First-principles data

Calculations on an O atom (bonded to 1 In, 1 Ga and 1 Zn; 2.89 Å from the defect) at interstitial H (charge -1; as H on metal; nearest metals Zn at 1.6 Å, Zn at 1.7 Å, Ga at 3.0 Å, In at 3.1 Å and Zn at 3.1 Å) in low-density amorphous InGaZnO<sub>4</sub> (5.24 g/cm³) with DFT-r2SCAN (remark: not checked against measurements; a learned potential made the glass; usually not the lowest form at this charge; includes a lasting rearrangement of the glass; without the cell's charged background, about 0.2 eV higher per unit of positive charge; with the core hole its sign may differ) yield an initial-state O 1s binding-energy shift (relative to its element's mean in the defect-free film) of -0.57 eV and an initial-state O 1s binding-energy shift (relative to the same atom without the defect) of -0.41 eV.

With DFT-r2SCAN, we obtain for an O atom (bonded to 1 Ga and 3 Zn; 2.90 Å from the defect) at an O vacancy (charge +2; the missing O was bonded to 1 In, 1 Ga and 2 Zn; nearest metals Zn at 1.7 Å, In at 2.3 Å, Ga at 2.5 Å, Zn at 3.1 Å and Zn at 3.3 Å) in amorphous In-Ga-Zn oxide (In:Ga:Zn = 1:1:2) (remark: not checked against measurements; a learned potential made the glass; includes a lasting rearrangement of the glass; without the cell's charged background, about 0.2 eV higher per unit of positive charge; with the core hole its sign may differ) an initial-state O 1s binding-energy shift (relative to its element's mean in the defect-free film) of -0.17 eV and an initial-state O 1s binding-energy shift (relative to the same atom without the defect) of -0.08 eV.